Compound; Space group; Case; Functional; Result
Mn₆MgP₄; P6̄m2; neutral antisite Mg on the P sublattice (6-fold site), supercell of 33 atoms; GGA-PBEsol; "N(E) within ~0.4 eV of E_F 0.824 states/eV per atom; spin polarization ratio near the Fermi energy -15.61 %; cell spin magnetic moment 24.98 μB; largest local magnetic moment (spin contribution) 1.843 μB"
RuKO₃; R3̄m; substitutional Fe impurity at the Ru site, site fraction 1/8; r²SCAN; "N(E) within ~0.4 eV of E_F 0.307 states/eV per atom; spin polarization ratio near the Fermi energy -8.55 %; cell spin magnetic moment 2.809 μB; largest local magnetic moment (spin contribution) 1.584 μB"
SnHf₂Sb₃; P4̄m2; -; HSE; N(E) within ~0.4 eV of E_F 0.296 states/eV per atom
Ir₂Ru₇Nb₃; P4̄m2; neutral vacant Ru site (site 1 of 4), supercell of 48 atoms; r²SCAN; N(E) within ~0.4 eV of E_F 0.941 states/eV per atom